Computed values

## HfWSi, thin film exposing the (100) face, about 10 Å thick, with Ta for the outermost Hf
DFT-r2SCAN results
work function: 3.6 eV

## TiPt8 in I4/mmm, (100) surface, 8.3 Å film
DFT-r2SCAN results
work function: 5.3 eV

## DyTiGe, thin film exposing the (001) face, about 8 Å thick, with Sc for the outermost Dy
HSEsol results
remark: doubtful
work function: 3.0 eV

## Sr₈N₄O (001) in F-43m, no. 216, 5.4 Å film
mBEEF results
remark: doubtful
work function: 2.6 eV

## ScTiIr (10-10) in P-62m, no. 189, 3.8 Å film
vdW-DF3-opt1 results
work function: 3.2 eV

## Ta₅Se₂ in I4/mmm, no. 139, two-dimensional crystal, 2 layers
r²SCAN+D3(BJ) results
work function: 3.8 eV

## Co₂Ga₂Ge (10-10) in P-3m1, no. 164, 6.8 Å film
DFT-HSE06 results
work function: 4.6 eV

## Ca₂Mg₃Y (110) in P4/mmm, no. 123, 8.1 Å film
DFT-PBEsol results
work function: 3.3 eV

## ZrTiS4, Nb substituting for Zr in a sheet, 1 in 6
DFT-HSE06 results
work function: 5.7 eV

## Hf₂CuGe (010) in P2₁/m, no. 11, 7.5 Å film
DFT-r2SCAN results
work function: 3.6 eV

## Pt₄Au (101) in I4/m, no. 87, 10.0 Å film
rev-vdW-DF2 results
work function: 5.5 eV

## BaPd₂GeAs (100) in I4/mmm, no. 139, 4.4 Å film
DFT-HSE06 results
work function: 3.5 eV

## Sr₂PdAg (010) in P2₁/m, no. 11, 6.9 Å film
DFT-HSE06 results
work function: 2.8 eV

## Mg₄Sn₃ (110) in Immm, no. 71, 7.9 Å film
DFT-PBEsol results
work function: 3.9 eV

## Sr₂NiGe₂ (010) in C2/m, no. 12, 4.3 Å film
DFT-r2SCAN results
work function: 2.5 eV

## Ca₅ZnIn₄ (110) in P4/mmm, no. 123, 10.7 Å film
DFT-r2SCAN results
remark: doubtful: the cells may differ in a second way, such as a distortion that only some of them made, so their differences needn't come from the stated change
work function: 3.2 eV

## NbPd₂Al₃ (101) in P4/mmm, no. 123, 14.1 Å film
DFT (LDA) results
work function: 4.5 eV

## Ti₂Mo₂N₃ (100) in I4/mmm, no. 139, 4.2 Å film
DFT-HSE06 results
work function: 3.0 eV

## W₆Ag (11-20) in R-3, no. 148, 11.9 Å film
DFT-r2SCAN results
work function: 4.5 eV

## La₂Ru₂Ga₂C, thin film exposing the (100) face, about 13 Å thick (on the ordered crystal's own axes), with In for the outermost Ga
DFT-HSE06 results
work function: 3.7 eV

## Nb7Fe6 in R-3m, (10-11) surface, 8.4 Å film
r²SCAN+rVV10 results
work function: 4.1 eV

## Hf2CoSn in P21/m, (100) surface, 5.4 Å film
HSEsol results
work function: 4.3 eV

## YIr₄Ga₆, thin film exposing the (001) face, about 9 Å thick (on the ordered crystal's own axes), with Ge for the outermost Ga
DFT-HSE06 results
work function: 4.9 eV

## Sc₂In₃GaN₆ (100) in C2/m, no. 12, 4.8 Å film
DFT-PBEsol results
remark: doubtful
work function: 4.0 eV

## HfZrBiSb (11-20) in P-3m1, no. 164, 8.2 Å film
DFT-PBEsol results
work function: 4.4 eV

## Fe₂Co₃Pt₄ (001) in C2/m, no. 12, 7.5 Å film
DFT-PBEsol results
work function: 4.6 eV

## AgIn₄ (100) in I4/m, no. 87, 6.9 Å film
HISS results
work function: 4.3 eV

## Rh₈Cu (110) in I4/mmm, no. 139, 11.3 Å film
optB86b-vdW results
work function: 5.3 eV

## In₄SbSe₃ (100) in I4/mmm, no. 139, 8.8 Å film
r²SCAN+D3(BJ) results
work function: 4.2 eV

## SnTe₅ (100) in P2/m, no. 10, 16.4 Å film
optPBE-vdW results
work function: 5.3 eV

## Ta₃CSe₃, neutral V_C in a sheet, 28-atom cell
DFT-PBEsol results
work function: 4.9 eV

## Mg₃MnO₄ (100) in I4/mmm, no. 139, 8.5 Å film
DFT-PBEsol results
remark: not the ground state; doubtful
work function: 2.2 eV